Calculated properties

Within DFT (r2SCAN), La2GaAl2Ge (P-6m2, No. 187) ((0001) biaxial strain, ε = +0.5%) (remark: without LO-TO splitting) is found to have a highest zone-center phonon of 340 cm⁻¹.
Within r²SCAN+rVV10, Cu2ZnSnS2Te2 (Fmm2, No. 42) (remark: doubtful: it includes the strain energy of another functional's geometry) is found to have a formation energy of -0.38 eV per atom.
Within r²SCAN+D3(BJ), PbCl4 (C2/c) (at 1.5 GPa) is found to have a longest distance from Cl to its first shell of neighbours of 2.395 Å and a change in volume of -11.00 %.
RuGe (P6/mmm) (on the lattice of FeGe) was studied in r²SCAN-L, where its magnetic moment equals 0.24 μB per atom.
Within hybrid DFT (HSE06), TaMoRu4Pt2 (I4/mmm, No. 139) is found to have a calculated band gap of 0.00 eV.
In3Pt2 (C2/m, No. 12) was studied in hybrid DFT (HSE06), where its volume equals 20.1 Å³ per atom.
Within DFT (PBEsol), stannite-type copper cadmium tin selenide ((100) biaxial strain, ε = -3.6%) is found to have an energy relative to the unstrained cell of 12.21 meV/atom and a mean in-plane stress, positive in tension of -2.305 GPa.
CsLi2SeCl (I4mm, No. 107) was studied in DFT (PBEsol), where its formation energy equals -1.52 eV per atom.
Within N12, Zr3O4 (I4/mmm) is found to have a volume of 12.1 Å³ per atom.
Within hybrid DFT (HSE06), Sr2ZnWO6 (I4/m) is found to have a calculated smallest direct gap of 4.805 eV.
LiSrCuF6 (P312, No. 149) was studied in WC (remark: doubtful: it includes the strain energy of another functional's geometry), where its formation energy equals -2.56 eV per atom.
Within DFT (PBEsol), TaNb2Au6 (R-3m, No. 166) (2 GPa) is found to have a lowest optical phonon at the zone centre (negative if imaginary) of 53.48 cm⁻¹.
Within r²SCAN+D3(BJ), HfPt3S8 (P-3m1, No. 164) ((0001) biaxial strain, ε = +3%) is found to have an energy relative to the unstrained cell of 22.49 meV/atom and a mean in-plane stress, positive in tension of 6.103 GPa.
Within DFT (LDA), Ti4S5O (C2, No. 5) is found to have a density of states within about 0.4 eV of the Fermi level of 0.557 states/eV per atom.
Within DFT (PBEsol), GaB2NP2 (P3m1, No. 156) is found to have an elastic constant C13 of 55.14 GPa, an elastic constant C33 of 405.5 GPa, an elastic constant C44 of 108.2 GPa, a Poisson's ratio (Hill average) of 0.186, a Vickers hardness (empirical estimate) of 20.00 GPa and a longitudinal speed of sound in a polycrystal of 9.312 km/s.
Ta4ZrRh (P4/mmm, No. 123) was studied in PBEsol+SOC (remark: doubtful: it includes the strain energy of another functional's geometry), where its formation energy equals -0.10 eV per atom.
Within PET-OMAD-S (machine-learned potential), MgHg2S3 (Immm, No. 71) (lattice fixed to that of MgCd2S3) (remark: without LO-TO splitting) is found to have a highest zone-center phonon of 256 cm⁻¹.
Cu2Ni3Sn2 (R-3m, No. 166) was studied in DFT (PBEsol), where its volume equals 13.6 Å³ per atom.
LuCoH6 (R-3m, No. 166) was studied in GAM, where its volume equals 7.4 Å³ per atom.
Within hybrid DFT (HSE06), Cd2GeSiAs4 (I-4) (at 6 GPa) is found to have a lowest optical phonon at the zone centre (negative if imaginary) of 39.08 cm⁻¹.
ZrNbAl4 (F-43m, No. 216) ((001) biaxial strain, ε = -0.5%) was studied in hybrid DFT (HSE06), where its volume equals 16.4 Å³ per atom.
Within r²SCAN+SOC, ZrTiGe2 (P2/m) is found to have a volume of 17.6 Å³ per atom.
Within DFT (PBEsol), TeSnO4 (P213, No. 198) is found to have a volume of 16.9 Å³ per atom.
Gd2N (R-3m, No. 166) was studied in PBEsol+U, where its magnetic moment equals 5.02 μB per atom.